First-principles data

* rhombohedral manganese vanadium oxide MnVO3 [R3c]: LAK (remark: doubtful: it includes the strain energy of another functional's geometry) ΔEf -2.47 eV atom⁻¹
* tetragonal potassium lanthanum hafnium oxide KLaHf2O6 [P4/mmm]: MACE-MPA-0+D3(BJ) (machine-learned potential) ΔEf -3.54 eV atom⁻¹
* hexagonal Mg-Fe-Ga compound MgFe6Ga6 [P6/mmm]: MACE-MPA-0 (machine-learned potential) ΔEf -0.19 eV atom⁻¹
* Cs2RbAgF6 [Fm-3m]: rSCAN (remark: doubtful: it includes the strain energy of another functional's geometry) ΔEf -2.26 eV atom⁻¹